Computed values

At the DFT (PBEsol) level, krutaite (CuSe$_{2}$) shows an ω$_{log}$ of 12.3 meV, a λ$_{L}$ (clean limit) of 69 nm, a ξ$_{clean}$ of 113 nm, a Fermi-surface variation of the superconducting energy gap Δ of 36 % and a λ$_{ep}$⟨(ħω)²⟩ of 145 meV².
According to DFT (PBEsol), Ta2Ru6B (Fm-3m) has an ω$_{log}$ of 21.2 meV, a λ$_{L}$ (clean limit) of 47 nm, a ξ$_{clean}$ of 305 nm, a Fermi-surface variation of the superconducting energy gap Δ of 97 % and a λ$_{ep}$⟨(ħω)²⟩ of 345 meV².
According to DFT (PBEsol), NbGa3 (I4/mmm) has an ω$_{log}$ of 19.0 meV and a λ$_{ep}$⟨(ħω)²⟩ of 61 meV².
At the DFT (PBEsol) level, N$_{2}$ScZr (R$\bar{3}$m) shows an ω$_{log}$ of 41.1 meV, a λ$_{L}$ (clean limit) of 36 nm, a ξ$_{clean}$ of 418 nm, a Fermi-surface variation of the superconducting energy gap Δ of 37 % and a λ$_{ep}$⟨(ħω)²⟩ of 1050 meV².
According to DFT (PBEsol), GaNTi$_{2}$ (P6$_{3}$/mmc) has an ω$_{log}$ of 28.5 meV and a λ$_{ep}$⟨(ħω)²⟩ of 375 meV².
According to DFT (PBEsol), BaLi$_{10}$Mg$_{2}$ (Fmmm) has an ω$_{log}$ of 13.7 meV, a λ$_{L}$ (clean limit) of 63 nm, a ξ$_{clean}$ of 1478 nm and a λ$_{ep}$⟨(ħω)²⟩ of 170 meV².
According to DFT (PBEsol), B$_{2}$C$_{2}$Y (P4/mbm) has an ω$_{log}$ of 38.2 meV, a λ$_{L}$ (clean limit) of 45 nm, a ξ$_{clean}$ of 700 nm, a Fermi-surface variation of the superconducting energy gap Δ of 31 % and a λ$_{ep}$⟨(ħω)²⟩ of 1240 meV².
At the DFT (PBEsol) level, hexagonal PZr (P6$_{3}$/mmc) shows an ω$_{log}$ of 21.4 meV and a λ$_{ep}$⟨(ħω)²⟩ of 168 meV².
At the DFT (PBEsol) level, N$_{4}$Sc$_{4}$Zr (I4/m) shows an ω$_{log}$ of 40.5 meV and a λ$_{ep}$⟨(ħω)²⟩ of 551 meV².
At the r2SCAN meta-GGA level, N$_{4}$Sc$_{3}$Ti (R$\bar{3}$m) (spin-orbit: if heavy) shows an ω$_{log}$ of 38.5 meV, an intrinsic London penetration depth from r²SCAN, with any correction for spin-orbit coupling of 65 nm, an intrinsic coherence length ξ$_{0}$ (r²SCAN, SOC-corrected where applicable) of 1686 nm and a product λ⟨ω²⟩ of EPC constant and mean square phonon frequency in r2SCAN, with any SOC correction of 775 meV².
At the DFT (PBEsol) level, GaRhY (Pnma) shows an ω$_{log}$ of 11.6 meV, a λ$_{L}$ (clean limit) of 66 nm, a ξ$_{clean}$ of 296 nm, a Fermi-surface variation of the superconducting energy gap Δ of 41 % and a λ$_{ep}$⟨(ħω)²⟩ of 112 meV².
According to DFT (PBEsol), Ti3Al (P63/mmc) has an ω$_{log}$ of 21.9 meV and a λ$_{ep}$⟨(ħω)²⟩ of 124 meV².
According to r2SCAN meta-GGA, GeTa (Pnma) has an ω$_{log}$ of 7.0 meV, a r2SCAN London penetration depth λ$_{L}$ in the clean limit of 78 nm, a ξ$_{clean}$ (r²SCAN) of 17 nm, a spread of SC gap Δ(k) over the FS, r2SCAN of 35 % and a λ$_{ep}$⟨(ħω)²⟩ with the r²SCAN functional of 192 meV².
At the DFT (PBEsol) level, ZrNb3C4 (R-3m) shows an ω$_{log}$ of 30.8 meV, a λ$_{L}$ (clean limit) of 46 nm, a ξ$_{clean}$ of 54 nm, a Fermi-surface variation of the superconducting energy gap Δ of 32 % and a λ$_{ep}$⟨(ħω)²⟩ of 1331 meV².
According to DFT (PBEsol), Mo$_{7}$Tc (P4/mmm) has an ω$_{log}$ of 21.4 meV, a λ$_{L}$ (clean limit) of 44 nm, a ξ$_{clean}$ of 36 nm, a Fermi-surface variation of the superconducting energy gap Δ of 37 % and a λ$_{ep}$⟨(ħω)²⟩ of 417 meV².
At the DFT (PBEsol) level, MnP-type PdSi shows an ω$_{log}$ of 16.9 meV and a λ$_{ep}$⟨(ħω)²⟩ of 165 meV².
According to r2SCAN meta-GGA, ordered Hf$_{0.8}$Zr$_{0.2}$N (R3m) has an ω$_{log}$ of 19.9 meV, a r2SCAN London penetration depth λ$_{L}$ in the clean limit of 79 nm, a ξ$_{clean}$ (r²SCAN) of 13 nm, a spread of SC gap Δ(k) over the FS, r2SCAN of 64 % and a λ$_{ep}$⟨(ħω)²⟩ with the r²SCAN functional of 1361 meV².
According to DFT (PBEsol), spinel CuRh$_{2}$S$_{4}$ (Fd$\bar{3}$m) has an ω$_{log}$ of 15.4 meV, a λ$_{L}$ (clean limit) of 129 nm, a ξ$_{clean}$ of 46 nm, a Fermi-surface variation of the superconducting energy gap Δ of 24 % and a λ$_{ep}$⟨(ħω)²⟩ of 325 meV².